Calculated properties

Sr6Sn2O (P21/c, monoclinic), neutral tin vacancy, supercell size: 36 atoms, reference: pure elements
functional: AM05
remark: doubtful: it includes the strain energy of another functional's geometry
formation enthalpy: 3.04 eV

HfIrGe (P63mc, hexagonal), neutral hafnium vacancy, supercell size: 36 atoms, reference: pure elements
functional: DFT-PBEsol
formation enthalpy: 3.35 eV

NbW2MoS8 (Imm2, orthorhombic), neutral sulfur vacancy (site 2 of 4), supercell size: 24 atoms, reference: pure elements
functional: HSE06+D3(BJ)
remark: doubtful: it includes the strain energy of another functional's geometry
formation enthalpy: 3.35 eV

In2Ga3As3Sb2 (I-4m2, tetragonal), neutral gallium on the indium site, supercell size: 30 atoms, reference: pure elements
functional: DFT-PBEsol
formation enthalpy: -0.16 eV

Ge2C (P21), neutral C vacancy (site 2 of 2), 24-atom cell, Ge-rich
functional: DFT-r2SCAN
formation enthalpy: 2.51 eV

NiPo (P63/mmc), neutral Po interstitial, 32-atom cell, Ni-rich
functional: r2SCAN-L
remark: doubtful: it includes the strain energy of another functional's geometry
formation enthalpy: 4.30 eV

Ti2CrTa3C6 (C2/m, monoclinic), neutral chromium on the tantalum site (site 1 of 2), supercell size: 24 atoms, reference: pure elements
functional: DFT-HSE06
remark: doubtful: it includes the strain energy of another functional's geometry
formation enthalpy: 1.96 eV

Ti5Co3 (P63/mcm, hexagonal), neutral titanium on the cobalt site, supercell of 32 atoms, under cobalt-rich conditions
functional: r2SCAN+rVV10
formation enthalpy: 1.79 eV